Simulation summary

Ca2IrSn8 in P4/mmm by DFT-r2SCAN -> states at the Fermi level 0.25 per eV per atom
Ag2AuGe in C2/c, #15 by DFT-r2SCAN -> states at the Fermi level per eV per atom of its element (Ag 4d) 0.051, states at the Fermi level per eV per atom of its element (Au 5d) 0.091, states at the Fermi level per eV per atom of its element (Ge 4s) 0.068, states at the Fermi level per eV per atom of its element (Ge 4p) 0.52
MgIn6Sn2 in P-3m1, #164 by DFT-r2SCAN -> states at the Fermi level 0.33 per eV per atom
Y(CN2)F in Cmcm by DFT-r2SCAN -> volume 12 Å³/atom